formula; space group; case; theory; result
ZnBiCl; Cmcm; -; DFT (LDA); "density of states within about 0.2 eV of the Fermi energy 0.024 states/eV per atom; VRH shear modulus G 16.48 GPa; polycrystalline Young's modulus (Hill) 42.86 GPa; isotropic Poisson ratio (VRH) 0.300"
ordered LaSn₀.₂₅Ge₀.₇₅; #8; biaxially strained by -1% in the (010) plane; WC; density of states within about 0.2 eV of the Fermi energy 0.869 states/eV per atom
VPbO₂; #166; -; optB88-vdW; "density of states within about 0.2 eV of the Fermi energy 0.975 states/eV per atom; Fermi-surface average of vF 2.147 10⁵ m/s; DOS spin polarization near EF 90.76 %; maximum site-projected spin moment 1.674 Bohr magnetons"
VPt₂; #139; -; r2SCAN+SOC; "density of states within about 0.2 eV of the Fermi energy 0.630 states/eV per atom; Fermi-surface average of vF 3.315 10⁵ m/s"